Q: What does DFT-PBEsol give for tetragonal Sr2HfZrO6 (#123)?
A: The mean atomic volume is 14 Å3/atom.